First-principles data

1. YCoB4 [Pbam]: r2SCAN computed electronic band gap 0.0 eV
2. BaYIO6 [P312]: DD-r2SCANH with spin-orbit coupling lowest direct band-to-band transition energy minus band gap in DD-r2SCANH 0.00 eV
3. NaInSBr2 [C2/c]: r2SCAN+rVV10 net spin moment 0.0 μ_B/atom
4. SrZnSb2 [P4/nmm]: r2SCAN+rVV10 net spin moment 0.0 μ_B/atom
5. magnesium metaphosphate [P-31m], temperature: 300: Boltzmann equation in PET-MAD (on a structure that the potential relaxed and DFT didn't) phonon mean-free-path at a normalised accumulated thermal conductivity of 0.5 at room temperature (Peierls–Boltzmann equation, ML interatomic potential) 44.2 nm
6. SbCl3 [P63/m]: time-dependent LDA main EELS peak energy (TDDFT) 18.7 eV
7. Sm2SiO4Te [Pbcm]: r2SCAN heat of formation -3.2 eV atom⁻¹
8. Hf3ZrCN3 [Pm-3m]: r2SCAN volume per atom 12 Å³/atom
9. Ti3Fe4Os2Si3 [I-4m2], temperature: 300: Boltzmann equation in PET-OMat, on a structure that the potential relaxed and DFT didn't Tr(κL)/3 at room temperature (BTE, ML interatomic potential) 14.15 W/(m K), maximum directional lattice thermal conductivity κ_lat at room temperature (BTE with MLIP force constants) 15.58 W/(m K), smallest principal value of the MLIP-based BTE lattice thermal conductivity tensor at room temperature 11.29 W/(m K), ratio of largest to smallest principal lattice thermal conductivity at room temperature from the phonon Boltzmann equation with a machine-learnt potential 1.38, direction-averaged LTC in the isotopically pure limit at room temperature (MLP-based phonon BTE) 14.76 W/(m K), average fractional linewidth Γ/ω at room temperature from the phonon BTE with an ML potential 0.4 %
10. MgHfOs2 [Fm-3m]: r2SCAN ρ_calc 15.12 g/cc, atomization energy per atom 6.22 eV atom⁻¹, electronic DOS g(EF) 0.962 per eV per atom
11. CaYSe2 [R-3m]: r2SCAN width of the transparency window above the lowest plasmon 1.55 eV, width of the photon-energy range with indefinite permittivity 0.06 eV, chroma in the L*a*b* color space 28, CIELAB lightness 34, a* (redness/greenness) 28, b* -4
12. Na4GeO4 [I-4]: r2SCAN computed electronic band gap 2.8 eV
13. Rb3AuPb4H2 [P-4m2]: r2SCAN+rVV10 volume per atom 33 Å³/atom
14. CuHg2Se [R-3m]: r2SCAN+rVV10 net spin moment 0.0 μ_B/atom
15. YSeI [Pmmn]: DD-r2SCANH with spin-orbit coupling lowest direct band-to-band transition energy minus band gap in DD-r2SCANH 0.02 eV
16. Mg3Cu2Sn3 [P3m1]: r2SCAN, for the best-conducting or the mean polarisation lowest plasmon energy (best-conducting or mean polarization) 2.27 eV
17. Ag2BeTe2 [P-4m2]: HSE06 computed Eg^dir 1.01 eV
18. TlTaOI4 [C2/m]: r2SCAN+rVV10 ρ_calc 6.78 g/cc, E_hull (compound itself excluded from the hull) 0 meV per atom, atomization energy per atom 3.88 eV atom⁻¹
19. Pt4CuGaGe [P4/mmm]: PBEsol ω_log 10.9 meV, electron–phonon coupling constant times mean square phonon energy 39 meV²
20. Ba2ThTiO6 [R-3]: r2SCAN volume per atom 15 Å³/atom
21. PtZn4Tl6S4 [P3m1]: r2SCAN, from the optical spectrum free-carrier plasma energy 3.41 eV
22. CuZnAs [F-43m]: HSE06 computed Eg^dir 0.28 eV
23. Rb2Li4Zn2Te7 [C2/m]: r2SCAN+rVV10 ρ_calc 4.51 g/cc, atomization energy per atom 2.79 eV atom⁻¹
24. Y2Ti3O9 [Pna21]: r2SCAN ρ_calc 4.60 g/cc, E_hull (compound itself excluded from the hull) 27 meV per atom, atomization energy per atom 6.98 eV atom⁻¹
25. Ba2UO2Br2F4 [I4/mmm]: r2SCAN ρ_calc 5.48 g/cc, E_hull (compound itself excluded from the hull) -2 meV per atom, atomization energy per atom 5.40 eV atom⁻¹
26. MoO3·H2O [Cmc2_1]: r2SCAN+D4 computed electronic band gap 1.9 eV
27. Cs2NiSb2 [Cmcm]: r2SCAN+rVV10 (remark: the magnetic order is undecided) maximum on-site magnetic moment 0.46 Bohr magnetons, magnetisation μ0M 0.00 T, abs(P(EF)) 0.0 %, min(E_non-FM) − EFM -3 meV per magnetic atom
28. GeSbAsSe4 [R3m]: r2SCAN+rVV10 volume per atom 24 Å³/atom
29. La3GaN [R-3c]: r2SCAN lowest principal value of ρe-ph at room temperature from the r2SCAN functional 61.99 μΩ cm, resistivity anisotropy ρ_max/ρ_min (r2SCAN) 1.07, phonon contribution to the resistivity at 77 K (Ziman formula, r2SCAN meta-GGA) 12.69 μΩ cm, temperature coefficient of the phonon-limited resistivity at room temperature in r2SCAN 0.354 % per K, r2SCAN Drude scattering time τ at room temperature 7.6 fs, r2SCAN plasma frequency 3.18 eV
30. SbAsO4 [Pnma]: DD-r2SCANH with spin-orbit coupling lowest direct band-to-band transition energy minus band gap in DD-r2SCANH 0.13 eV
31. pyrite-type zinc peroxide: r2SCAN volume per atom 10 Å³/atom
32. rubidium perrhenate [I-42m]: r2SCAN ρ_calc 4.29 g/cc, E_hull (compound itself excluded from the hull) 43 meV per atom [measured: RbReO4 (H0_4, I41/a): density 4.99 g/cm³]